{"compound": "N3OSc2Ta", "space_group": "Immm, orthorhombic", "method": "HISS", "computed band gap [eV]": 1.52}
{"compound": "AgAlGaPd5", "space_group": "I4mm, tetragonal", "system": "constrained to the MgPd5AlGa lattice", "method": "r²SCAN", "mean distance to the nearest neighbour [Å]": 2.636, "mean distance from the Ag site to its 12 nearest neighbours [Å]": 2.860}
{"compound": "IrCuO4", "space_group": "I41md", "method": "PBEsol", "density of states within about 0.4 eV of the Fermi level [states/eV per atom]": 0.597, "shear modulus (Hill average) [GPa]": 64.22, "Young's modulus (Hill average) [GPa]": 175.0, "elastic constant C11 [GPa]": 410.6, "elastic constant C12 [GPa]": 63.69, "elastic constant C13 [GPa]": 151.9}
{"compound": "AlAsSe", "space_group": "P2_1/m, monoclinic", "method": "HSE06+D3", "bulk modulus [GPa]": 17}
{"compound": "Hf3SnS7Se", "space_group": "P3m1", "method": "HSE06+D3(BJ)", "onset of strong absorption (10 per μm) [eV]": 2.669, "reflectance at 589 nm [%]": 26.75, "refractive index at 589 nm": 3.142, "extinction coefficient at 589 nm": 0.001, "refractive index at 193 nm": 2.739, "extinction coefficient at 193 nm": 1.720}
{"compound": "As2Ni2Zr", "space_group": "I4/mmm, tetragonal", "system": "constrained to the ZrNi2P2 lattice", "method": "r²SCAN", "mean distance to the nearest neighbour [Å]": 2.336, "mean distance from the As site to its 5 nearest neighbours [Å]": 2.226}
{"compound": "Cs3H3MoO3", "space_group": "R3, rhombohedral", "method": "TM", "computed band gap [eV]": 3.01}
{"compound": "GeSe2", "space_group": "C2/c, monoclinic", "system": "constrained to the SiSe2 lattice", "method": "r²SCAN", "mean distance to the nearest neighbour [Å]": 2.350, "mean distance from the Ge site to its 4 nearest neighbours [Å]": 2.361}
{"compound": "O4TaY", "space_group": "P-4m2, tetragonal", "experiment": "O4TaY (phase not stated): density = 7.5 g/cm³ (Nb-activated phosphor)", "method": "r²SCAN", "lattice constant a [Å]": 3.568, "lattice constant c [Å]": 5.384, "density [g/cm³]": 8.085, "mean distance to the nearest neighbour [Å]": 2.099, "shortest distance from O to its first shell of neighbours [Å]": 2.022, "longest distance from O to its first shell of neighbours [Å]": 2.571}
{"compound": "C8H12P4", "space_group": "P-1, triclinic", "method": "rVV10", "remark": "doubtful", "hole mass (harmonic mean over directions) [m_e]": 1.268}
{"compound": "Mn2IrRh2PtAl2", "space_group": "I-4", "method": "HSEsol", "net magnetic moment [μB/atom]": 1.18}
{"compound": "Ag2BaGe2", "space_group": "I4/mmm, tetragonal", "method": "HSE06", "computed band gap [eV]": 0.00}
{"compound": "As2Ga5N2Sb", "space_group": "R3m, rhombohedral", "method": "r²SCAN", "density [g/cm³]": 5.638, "mean distance to the nearest neighbour [Å]": 2.183, "lattice constant a [Å]": 3.756, "lattice constant c [Å]": 46.88, "mean distance from the Ga site to its first shell of neighbours [Å]": 2.275}
{"compound": "cubic perovskite KNbO3", "system": "at 8 GPa", "method": "HSE06", "remark": "doubtful", "hole mass (harmonic mean over directions) [m_e]": 1.340}
{"compound": "L21 Fe2GaTi", "system": "+0.75% biaxial strain parallel to (001)", "method": "PBEsol", "mean Fermi velocity [10⁵ m/s]": 1.965, "spin polarisation near the Fermi level [%]": -80.87, "largest spin moment on one atom [μB]": 0.592, "energy relative to the unstrained cell [meV/atom]": 1.222, "mean in-plane stress, positive in tension [GPa]": 2.476}
{"compound": "AsHgSb", "space_group": "P3m1, trigonal", "method": "LDA", "remark": "without LO-TO splitting", "highest zone-center phonon frequency [cm-1]": 167}